According to ωB97M-V//ωB97X-D3(BJ), the gas-phase dissociative electron attachment e⁻ + GaMe(PH3) → Ga(PH3)⁻ + CH3 (remark: not checked against measurements) has a thermochemical threshold energy at 0 K of 2.40 eV.
According to r2SCAN-D4//ωB97X-D3(BJ), the dissociative (e,2e) reaction of gas-phase CH3OO leading to neutral OCH3 and the O⁺ ion (parent molecule: methylperoxyl radical) (remark: not checked against measurements) has a thermochemical threshold energy at 0 K of 16.36 eV.
According to B2GP-PLYP-D3(BJ)//ωB97X-D3(BJ), the gas-phase dissociative electron attachment e⁻ + HfCl3(OEt) → HfCl2(OEt)⁻ + Cl (remark: not checked against measurements) has a thermochemical threshold energy at 0 K of 4.39 eV.
At the PBE0-D3(BJ)//ωB97X-D3(BJ) level, the dissociative (e,2e) reaction of gas-phase MoSF2 leading to neutral MoSF and the F⁺ ion (remark: not checked against measurements) shows a thermochemical threshold energy at 0 K of 22.64 eV.
At the B2GP-PLYP-D3(BJ)//ωB97X-D3(BJ) level, the gas-phase dissociative ionization e⁻ + In(Me-amd) → In⁺ + Me-amd + 2 e⁻ (Me-amd: N,N'-dimethylacetamidinato) (remark: not checked against measurements) shows a thermochemical threshold energy at 0 K of 9.15 eV.
According to CCSD(T)//ωB97X-D3(BJ), the gas-phase dissociative ionization e⁻ + SnH2Et → SnH2 + C2H5⁺ + 2 e⁻ (remark: not checked against measurements) has a thermochemical threshold energy at 0 K of 9.64 eV.
At the B2GP-PLYP-D3(BJ)//ωB97X-D3(BJ) level, dissociative ionization of gaseous Mg(NH2)2 to Mg(NH2)⁺ + NH2 + 2e⁻ by electron impact (remark: not checked against measurements) shows a thermochemical threshold energy at 0 K of 10.67 eV.
According to r2SCAN-D4//ωB97X-D3(BJ), the gas-phase dissociative electron attachment e⁻ + CuClBr → CuBr⁻ + Cl (remark: not checked against measurements; the double hybrid and the other functionals disagree) has a thermochemical threshold energy at 0 K of 1.64 eV.
At the PBE0-D3(BJ)//ωB97X-D3(BJ) level, electron attachment to an isolated Ir(SiH3)(CO)2 molecule with dissociation into neutral Ir(CO)2 and the SiH3⁻ anion (remark: not checked against measurements; includes a large, rough spin-orbit shift) shows a thermochemical threshold energy at 0 K of 1.49 eV.
According to ωB97M-V//ωB97X-D3(BJ), the gas-phase electron-impact dissociative ionization e + RhF6 → RhF5⁺ + F + 2e (remark: not checked against measurements) has a thermochemical threshold energy at 0 K of 14.58 eV.
According to PBE0-D3(BJ)//ωB97X-D3(BJ), dissociative ionization of gaseous CH3CF3 to CF3⁺ + CH3 + 2e⁻ by electron impact (parent molecule: 1,1,1-trifluoroethane) has a thermochemical threshold energy at 0 K of 13.30 eV.
According to B2GP-PLYP-D3(BJ)//ωB97X-D3(BJ), the gas-phase dissociative ionization e⁻ + TaF4(NHtBu) → TaF3(NHtBu) + F⁺ + 2 e⁻ (remark: not checked against measurements) has a thermochemical threshold energy at 0 K of 23.58 eV.